Computed values

Crystal; Case; Functional; Remark; E_frag (2 + 2 atoms, fragments adsorbed) [eV]
monolayer MoSe₂ with an adsorbed Rh_4 cluster; most stable configuration found, no reaction with the surface; HSE06+D3(BJ)//r²SCAN+rVV10; "the same calculation in r2SCAN+rVV10 missed its lab check; rests on an intact structure that is metastable against reacting with the surface"; 1.47
a 4-atom Ta cluster on bare Si(100), with buckled dimers (p(2×2)); lowest form found, unreacted with the surface; HSE06+D3(BJ)//r²SCAN+rVV10; "the same calculation in r2SCAN+rVV10 missed its lab check; an atom lies within the surface; rests on an intact structure that is metastable against reacting with the surface; the program warned about an electronic state; the flat form isn't level"; 2.97